Calculated properties

When the reaction NiCl* → Ni* + Cl* on Ni/Si-terminated NiSi(111) is calculated with optB88-vdW//rev-vdW-DF2 (remark: this method puts whole depositions too far uphill), the surface reaction energy ΔE, each adsorbate in its own cell is -0.19 eV.

We ran harmonic transition-state theory on optB88-vdW//rev-vdW-DF2 on the reaction C2* → 2 C* on Ni-terminated δ-Ni2Si(100) (axes b < a < c) (remark: the same calculation in rev-vdW-DF2 missed its lab check on barriers; the surface itself rearranges) and found that its log10 of the forward rate constant in s⁻¹ at 200 °C is -10.7, its log10 of the forward rate constant in s⁻¹ at 300 °C is -6.5, its log10 of the forward rate constant in s⁻¹ at 400 °C is -3.6 and its log10 k_b (s⁻¹ per site, unit coverages) at 300 °C is 4.1.

When ZrO2 (polar orthorhombic, Pca2_1) co-doped with La on 12.5% and Ce on 6.25% of cation sites, with charge-compensating vacancies on 3.12% of the O sublattice (stress-free, Zr26La4Ce2O62 SQS supercell, one configuration) is calculated with LDA (remark: the polar phase is strongly distorted), the direction-averaged clamped-strain static permittivity is 30.7, the κ along the long axis a (static, fixed strain) is 25.0, the ε_22(0), electronic plus ionic, at fixed strain is 29.4 and the ε_33^S (static, polar axis c) is 37.7.

We ran r2SCAN on Ag (elemental silver) (Fm-3m) (remark: not checked against measurements) and found that its area-normalized bulk ballistic conductance G_bal/A along [100] at 300 K is 0.856 ×10¹⁵ S/m².

We ran HSE06 on an adsorbed oxygen atom on freestanding single-layer arsenene (β phase) (remark: depends on the cell's size; not checked against measurements) and found that its binding energy of the free neutral atom to the sheet (positive if bound) is 3.76 eV.

We ran r2SCAN on an O atom (of a hydroxyl; neighbours In at 2.24 Å (which has 5 O), In at 2.31 Å (5 O), In at 2.52 Å (6 O); H at 0.971 Å; 0.97 Å from the defect) at interstitial H (charge -1; as a hydroxyl; nearest metals In at 2.7 Å, In at 2.7 Å, In at 2.9 Å, In at 3.1 Å and Zn at 3.1 Å) in amorphous InZnO_x (In/Zn = 1/1) (remark: not checked against measurements; a learned potential made the glass; it may ionize in a larger cell; metals trap two of the electrons, and in HSE06 such forms are almost never as stable as charge +1; includes a lasting rearrangement of the glass; without the cell's charged background, about 0.2 eV higher per unit of positive charge; with the core hole its sign may differ) and found that its O 1s binding energy shift in the initial-state approximation, relative to the O mean in the pristine film is 0.67 eV and its defect-induced initial-state shift in the O 1s binding energy of the same atom is 0.81 eV.

When GaIr5Mg2B2 (P4/mbm) (relaxed using the r2SCAN functional) is calculated with LAK, the mean Fermi velocity v_F is 7.45 ×10⁵ m/s.

When interstitial Pt in diamond cubic silicon (Fd-3m) (in the q = 0 charge state) is calculated with r2SCAN (remark: such values missed their lab check; one k-point can split like atoms by about 0.3 eV; the frozen core may make Si's shifts 10 to 20% too large), the initial-state Si 2p core-level binding-energy shift relative to the perfect crystal, averaged over 6 atoms 2.4 Å from the defect center is 0.18 eV, the mean Si 2p BE shift vs. defect-free bulk in the initial-state approximation (2 atoms 3.5 Å from the defect centre, lower-valued of 2 groups at this distance) is -0.03 eV, the average initial-state Si 2p core-level shift (CLS, binding-energy scale) from pristine bulk for 2 atoms in the shell 3.5 Å from the defect center, higher in value of the shell's 2 environments is 0.07 eV, the initial-state Si 2p core-level binding-energy shift relative to the perfect crystal, averaged over 4 atoms 3.6 Å from the defect center is -0.03 eV and the initial-state ΔBE(Si 2p) vs. defect-free crystal (single atom at r = 4.5 Å from defect center) is 0.05 eV.

We ran r2SCAN on the C11b-MoSi2(110)/B1-TaN(111) (7 atomic planes, Ta-terminated)/C11b-MoSi2(110) stack (films in order from the bottom, supercell of 3/7/3 surface cells, strained ≤ 3.3% to match, close-packed rows of each film at 19° then 19° to those of the film below) (remark: an idealized interface; a lower structure may exist) and found that its sum of net atomic Bader charges in the bottom MoSi2 per unit area is -3.6 e/nm², its Q_Bader/A of the TaN is 7.3 e/nm² and its Bader-partitioned net charge per unit area of the upper MoSi2 is -3.7 e/nm².

We ran PBE0-D3(BJ)//ωB97X-D3(BJ) on the gas-phase ion-pair formation e⁻ + Si(vinyl)4 → Si(vinyl)3⁺ + C2H3⁻ + e⁻ (remark: not checked against measurements) and found that its thermochemical threshold E_th(0 K) is 9.47 eV.

We ran HSE06-D3(BJ)//r²SCAN+rVV10 on the reaction O-H* + HfCl4 → O-HfCl3* + HCl at a full inhibitor layer of butanethiol (bound by BuSH + OH* → C4H9S* + H2O; 3.1 per nm²), less one molecule per cell, on amorphous Ta2O5 with 4.7 OH per 100 Å² of surface (slab cell with a surface area of 1.27 nm²) (remark: not checked against measurements; one patch of a glass that a learned potential made; the separated products may be too high; the slab has a lower form) and found that its reaction energy to the fully separated products, referenced to the separated reactants is -0.94 eV.

We ran r2SCAN on carbon-doped InP (F-43m) with a dopant concentration of 7.3×10²⁰ atoms/cm³ (3.7% of the phosphorus replaced) (non-SOC calculation, ordered array of charge-neutral dopants, undoped r2SCAN+rVV10 cell parameters) (remark: not checked against measurements) and found that its v_doped/v_undoped (band velocity at the Fermi surface, supercell folding corrected) is 0.97, its fraction of spectral weight remaining in the unfolded band at the Fermi surface (FS) is 98 %, its site-projected band weight on C (Fermi surface) is 3.2 % and its contribution of the replaced host atom to the band at the Fermi surface before doping is 2.7 %.

We ran RPBE ΔSCF on r²SCAN+rVV10 geometries on a Cl atom (bonded to 3 Co of the surface; one of 2 alike) of the adsorbed product of the step MoO2Cl* → MoO2* + Cl* (earlier: MoO2Cl2 dissociates at its bond to Cl) on adsorbate-free Co (0001) facet (adsorbate coverage of 1.19 per nm²) (remark: not checked against measurements; the product may have lower forms) and found that its ΔBE(Cl 2p3/2) vs. Cl bonded to Mo in MoO2Cl2(g) (adsorbate-free surface work function Φ added) is -2.96 eV.

When the breaking of the Si-N bond in a cluster model of SiBN, Si(NH2)3-NHBH2, on reaction with HF2⁻ in the aqueous phase (3 additional explicit water molecules, 1 M etchant, associative mechanism) is calculated with B3LYP-D4/C-PCM (remark: this method missed its lab check; probably overstates the barrier, as another protonated group would leave first; a lower path may exist; ωB97M-V's Si-N barriers are far below those from measured etch rates), the ΔG(lower → upper point) at T = 25 °C using the barrier-determining pair from ωB97M-V is 99.2 kJ/mol.

We ran PBE0-D3(BJ)//ωB97X-D3(BJ) on the ligand-exchange pathway from Rh(CH2CHCH2)(CO)2 + Al(CH3)3 to Rh(CH3)(CO)2 + Al(CH2CHCH2)(CH3)2 in the gas phase (remark: not checked against measurements) and found that its ΔH_rxn at 298 K is 149.4 kJ/mol.

When an O atom (bonded to 1 In and 3 Zn at 1.97 to 2.16 Å) in a-InGaZnO (In:Ga:Zn = 2:1:1) (sample 5, generated by quenching, no defect introduced) is calculated with HSE06 on r²SCAN geometries (remark: such values missed their lab check; a learned potential made the glass), the ¹⁷O quadrupolar coupling constant C_Q is 3.22 MHz.